First-principles data

Within HSE06, TaSn2Pb4AsO13 (Pmn2_1) is found to have a calculated band gap of 2.33 eV.
AsP7 (P3m1) was studied in HSE06, where its calculated band gap equals 2.08 eV.
Within HSE06, GeSiB6 (Imma) is found to have a calculated band gap of 2.27 eV.
Gd2CoIrB4 (P21/m) was studied in HSE06, where its calculated band gap equals 0.53 eV.